Calculations on an O vacancy whose neighbors include 2 N in place of 2 O, near the interface of a-SiO2 on a-InGaZnO4 (3.3 Å deep in a-InGaZnO4, measured from interface 1) with DFT-r2SCAN (remark: one site in one model; a metastable level in HSE06; the glass itself may hold the carrier; includes a wider rearrangement of the stack; an unsure charge correction; the same calculation in HSE06 missed its lab check) yield an E(+5/+4) − EV, with EV of amorphous InGaZnO4 of 1.33 eV and an E(+4/+3) − EV, with EV of amorphous InGaZnO4 of 1.09 eV.